Compound	System	Functional	Remark	Lattice thermal conductivity (LTC) with 1 × 10^17 defects/cm^3 at T = 300 K [W/m-K]	κ_ph (T = 300 K, n_def = 1 × 10¹⁸ cm⁻³) [W/m-K]	Lattice thermal conductivity at 300 K for a defect concentration of 1 × 10¹⁹ cm⁻³ [W/m-K]	Lattice contribution to the thermal conductivity at 300 K with 1 × 10²⁰ defects per cm³ [W/m-K]	Lattice thermal conductivity at 300 K for a defect concentration of 1 × 10²¹ cm⁻³ [W/m-K]
4H-silicon carbide	Cl_i center, 4H polytype, charge +1, no free-carrier scattering, averaged over directions	r2SCAN + T-matrix and Boltzmann transport	this method missed its lab check on dopants that give free carriers; the defect's scattering is probably a little low	427	417	355	211	97.2